[r²SCAN] a-Al2O3 with a crystalline HfMoC2 overlayer (remark: a learned potential made the glass): work function of the parted electrode = 3.537 eV, unrelaxed work of separation = 1.506 J/m²
[r²SCAN] YTe on AlSb(001): interface energy = -0.10 J/m²
[r²SCAN+rVV10 with HSE06 band edges] PdHg(101) [P4/mmm] on a ZrMo2O8(20-1) [C2/c] substrate (remark: this method failed a lab check: a barrier's change between two metals on one substrate): electron barrier = 0.34 eV, hole barrier = 3.99 eV
[r²SCAN+rVV10] LaRh2(110) [Fd-3m]/RbHoS2(10-11) [R-3m]: shortest distance across = 2.27 Å, interface dipole = 1.41 eV
[r²SCAN+rVV10 with HSE06 band edges] P3121 BaZnO2(01-12) on F-43m InAs(100): valence offset (film less substrate) = -2.01 eV, conduction offset (film less substrate) = 1.68 eV
[r²SCAN+rVV10] CuAlSe2(110) [I-42d]/ScNiBi(110) [F-43m]: work of separation = 1.11 J/m², shortest distance across = 2.33 Å, interface dipole = 0.82 eV
[r²SCAN+rVV10] WC(10-11) [P-6m2]/GeS(100) [Pnma] (remark: this method failed a lab check: work of separation): work of separation = 2.11 J/m²
[r²SCAN] a-ZrO2 with a crystalline ReTa overlayer, interfacial oxygen 7 nm⁻² (remark: a learned potential made the glass): work function of the parted electrode = 5.067 eV, unrelaxed work of separation = 3.480 J/m²
[r²SCAN+rVV10] scheelite-structured BaWO4(101) covered by Mo(110) (remark: this method failed a lab check: a work of adhesion's change between two substrates): work of separation = 0.68 J/m², work of adhesion (at most twice the metal's surface energy) = 0.68 J/m², contact angle = 143 degrees
[r²SCAN+rVV10 with HSE06 band edges] Mg3Sb2(0001) [P-3m1] grown on HfO2(111) [Fm-3m]: valence offset (film less substrate) = 4.56 eV, conduction offset (film less substrate) = -0.35 eV
[r²SCAN+rVV10] olivine-structured BeAl2O4(101) covered by In(101) (remark: this method failed a lab check: a work of adhesion's change between two substrates): work of separation = 0.70 J/m², work of adhesion (at most twice the metal's surface energy) = 0.70 J/m², contact angle = 70 degrees
[r²SCAN with HSE06 band edges] Gd3Si5 on AlN(0001) (remark: this method failed its lab check; 4f levels left out): electron barrier = 1.96 eV, hole barrier = 3.65 eV
[r²SCAN+rVV10 with HSE06 band edges] GeSe(001) [Pnma] grown on NdGaO3(100) [Pnma] (remark: 4f levels left out): valence offset (film less substrate) = 2.77 eV, conduction offset (film less substrate) = -1.57 eV
[a dielectric-dependent hybrid + spin-orbit coupling] KTaO3/CaSnO3 heterojunction, coherently strained to (001)-oriented KNbO3 (remark: this method failed a lab check: barrier for electrons): electron barrier from the first layer into the second = 0.418 eV
[dielectric-dependent PBE0] 4H-SiC with an a-Tm0.8Ta0.2O1.7 overlayer (remark: a learned potential made the glass; 4f levels left out): calculated insulator gap = 5.850 eV
[r²SCAN] PtZn on GaN(0001): interface energy = 1.22 J/m²
[r²SCAN+rVV10] spinel-structured MgGa2O4(001) covered by Mo(110) (remark: this method failed a lab check: a work of adhesion's change between two substrates): work of separation = 1.36 J/m², work of adhesion (at most twice the metal's surface energy) = 1.36 J/m², contact angle = 127 degrees
[r²SCAN+rVV10] litharge-structured SnO(001) covered by Ni(111): spacing = 2.21 Å
[r²SCAN+rVV10] W(110) [Im-3m]/OsP2(001) [Pnnm] (remark: this method failed a lab check: work of separation): work of separation = 4.74 J/m²
[HSE06 + spin-orbit coupling] AlxGa1−xN (x = 0.5)/In0.0625Al0.8125Ga0.125N heterojunction, coherently strained to (0001)-oriented AlN (remark: this method failed a lab check: barrier for holes): hole barrier from the first layer into the second = 0.203 eV
[r²SCAN with HSE06 band edges] a-HfO2 with a crystalline TaVN2 overlayer (remark: a learned potential made the glass; doubtful): hole barrier = 4.356 eV
[r²SCAN+rVV10 with HSE06 band edges] FeP2(101) [Pnnm] grown on K2HgO2(001) [I4/mmm]: valence offset (film less substrate) = 0.14 eV, conduction offset (film less substrate) = -1.53 eV
[r²SCAN+rVV10 with HSE06 band edges] TiO2(110) (brookite type) covered by Co(0001): electron barrier = 0.44 eV
[r²SCAN+rVV10] Hf3Si2(111) [P4/mbm]/RbTbS2(10-11) [R-3m]: shortest distance across = 2.61 Å, interface dipole = 1.99 eV